Calculated properties

Task: estimate the r²SCAN result for hexagonal YVCo₃ (P-6m2).
Answer: calculated band gap Eg 0.00 eV

Task: estimate the r²SCAN result for orthorhombic BaCrMoTe₄ (Pmma).
Answer: calculated band gap Eg 0.55 eV

Task: estimate the DD-r2SCANH result for zinc-blende AlN.
Answer: calculated band gap Eg 5.59 eV
When AlN (F-43m) is measured, the band gap is 5.34 eV (zinc blende, indirect).

Q: What does r²SCAN give for Ti6CN (P-31c)?
A: The calculated band gap Eg is 0.00 eV.